First-principles data

ZrCu2Ga(10-10) (space group P63/mmc), d_slab = 10.8 Å
functional: SG4
remark: doubtful: it includes the strain energy of another functional's geometry
γ_surf: 2.32 J/m²